Calculated properties

[B2GP-PLYP-D3(BJ)//ωB97X-D3(BJ)] gas-phase DEA channel WF5(NCO) + e⁻ → WF5⁻ + NCO (remark: not checked against measurements): thermochemical threshold energy at 0 K = 1.68 eV
[DFT-HSE06] α-GeSe (Pnma), Si at the Se position (Si_Se): transition level above valence band (0/-2) = 0.54 eV, transition level below conduction band (0/-2) = 0.83 eV
[DD-PBE0 on HSE06 geometries] InGaZnO4 (P2/m), Sn–vacancy complex (Sn_In–V_Ga), Ga and Zn ordered in rows, charge -1, spin 1/2, on the In site with 6 O at a mean 2.19 Å, about C1 symmetry, nucleus: O with 2 Zn at 1.97 to 1.98 Å and 1 Ga at 2.14 Å, with the most spin: isotropic ¹⁷O hyperfine coupling a = -50.0 MHz, axial ¹⁷O hyperfine coupling b (A∥ = a + 2b) = -129 MHz, quadrupole coupling eQVzz/h of ¹⁷O = -14.4 MHz, net spin on the atom (in its Voronoi cell) = 0.882 electrons
[DFT-r2SCAN] RuAl (Pm-3m), vacancy-assisted Cu migration, Al-site substitutional–vacancy pair, vacancy also on the Al site (remark: not checked against measurements; a structure wasn't relaxed in its final electronic state; an upper bound; activation energies built on it missed their lab check): migration barrier (in all three dimensions) = 3.38 eV, top of the highest hop in which the guest moves (above the lowest guest-vacancy pair) = 1.18 eV
[r2SCAN on r2SCAN+rVV10 geometries] clean (0001) surface of cobalt, surface Co atom (bonded to 9 Co, and to Cl of the adsorbate; level with the adsorbate-free surface's top heavy atom; one of 3 alike) beside the adsorbed product of the step HfCl4 → HfCl3* + Cl*, surface concentration Γ = 1.19 nm⁻² (remark: the product may have lower forms): Bader charge of Co (ground state) = 0.13 e, Bader charge of Co (with the core hole, counting its charge) = 0.00 e, local spin moment of Co (ground state) = 1.84 μB, local spin moment of Co (with the core hole) = 0.51 μB
[rev-vdW-DF2//r2SCAN+rVV10] a-HfO2 (6.7 OH/nm²), reaction [CH3S]* + HfCp(NMe2)3 → NMe2* + [CH3S]Hf(C5H5)(NMe2)2 (HfCp(NMe2)3 = (cyclopentadienyl)tris(dimethylamido)hafnium) at a full inhibitor layer of methanethiol (bound by MeSH + OH* → CH3S* + H2O; 3.3 per nm²), less one molecule per cell,, supercell area of 1.19 nm² (remark: not checked against measurements; one patch of a glass that a learned potential made): transition-state energy (relative to the separated reactants) = 0.06 eV, activation barrier (from the adsorbed state) = 1.10 eV, reaction energy (from the separated reactants to the adsorbed products) = -0.68 eV, reaction energy (from the separated reactants to the separated products) = 0.20 eV
[rev-vdW-DF2 with HSE06 band edges] CuAu-I Ga0.5Al0.5As, Ti at the Ga position (Ti_Ga), ordered alloy, chemical potentials referenced to the elemental phases (remark: not checked against measurements): formation energy with Fermi level in mid gap = 0.69 eV, most stable charge with Fermi level in mid gap = 0.00 e
[ωB97M(2)//PBE0-D3(BJ)] gas-phase reaction TiI(OMe)3 → Ti(OMe)3 + I: bond dissociation enthalpy at 298 K = 284.8 kJ/mol
[DFT-PBEsol] Pt5TlAs (P4/mmm), r2SCAN-relaxed structure: product ρλ of resistivity and mean free path (constant mean free path, along a) = 41.3 ×10⁻¹⁶ Ω m², product ρλ of resistivity and mean free path (constant mean free path, along c) = 28.3 ×10⁻¹⁶ Ω m², product ρλ of resistivity and mean free path (constant mean free path, from the conductivity's mean over directions) = 35.8 ×10⁻¹⁶ Ω m²
[DFT-r2SCAN] amorphous In-Ga-Zn-O (In:Ga:Zn = 4:1:1), In atom (bonded to 5 O and 1 H; to 5 O without the defect; 1.99 Å from the defect) at an O vacancy holding one H (charge -1; as H on metal; the missing O was bonded to 2 In and 1 Ga; nearest metals In at 1.7 Å, In at 1.8 Å, In at 2.1 Å, In at 3.0 Å and In at 3.6 Å) (remark: such values missed their lab check, which had only other elements; a learned potential made the glass; it may ionize in a larger cell; metals trap two of the electrons, and in HSE06 such forms are almost never as stable as charge +1): quadrupole coupling C_Q of ¹¹⁵In = -139 MHz, field-gradient asymmetry η = 0.81
[DFT-r2SCAN] 4H-SiC, migration of the N interstitial, path: the lowest for long-range travel within one plane, charge -1 (remark: a rival form or path lies close; not checked against measurements): migration volume (positive if pressure raises the barrier) = 1.4 Å³, slope of the migration barrier with tensile biaxial strain in the (001) plane = 8 meV/%, slope of the migration barrier with tensile strain under uniaxial stress along [100] (minimum over orientations) = -65 meV/%, slope of the migration barrier with tensile strain under uniaxial stress along [100] (maximum over orientations) = 140 meV/%
[r2SCAN+rVV10//rev-vdW-DF2] HCHO* → HCO* + H* step on ruthenium/silicon-terminated CsCl-type RuSi(110) (remark: the same calculation in rev-vdW-DF2 missed its lab check): activation barrier from the adsorbed reactant = 0.54 eV, energy of the transition state relative to the gas-phase reactant = -0.50 eV